DFT results

Cs3Cr2F12 [R3m, No. 160] / r2SCAN+U (remark: the magnetic order is undecided) / largest local moment: 1.46 μB / J_s: 0.10 T / absolute spin polarisation at the Fermi level: 100 % / energy gain of the FM state over the most stable alternative spin configuration: 1 meV per magnetic atom
CsSb (cesium monoantimonide) [P212121, No. 19] / r2SCAN+D3 / total magnetic moment per atom: 0.0 μB/atom
CsFeO2 [Fd-3m, No. 227] / r2SCAN+U+rVV10 / average volume per atom: 19 Å³ per atom
CoThI4Br2 [C2/m, No. 12] / r2SCAN+U / calculated minimum direct energy gap: 2.31 eV